{"compound": "near-interfacial Si DB (back bonds to 2 O and 1 Si) in the SiO2/Si0.75Ge0.25(110) structure with Si0.75Ge0.25 constrained in-plane to the Si lattice", "system": "1.4 Å into the amorphous SiO2 from interface 1, total charge 0, reaction: Si• + HF → Si-F + H", "method": "r²SCAN", "remark": "one path at one site in one model; only H's modes are counted, with one too many at the saddle; not checked against measurements", "zero-point energy correction to the forward activation energy, with hydrogen [eV]": -0.106, "forward-barrier shift from zero-point motion with deuterium [eV]": -0.075, "zero-point vibrational energy correction to the reverse activation barrier, ordinary hydrogen (¹H) [eV]": 0.096, "ΔE_ZPE,rev (D) [eV]": 0.068, "ZPE correction to ΔE_rxn with ordinary hydrogen (protium) [eV]": -0.202, "ΔE_ZPE (reaction, D) [eV]": -0.143}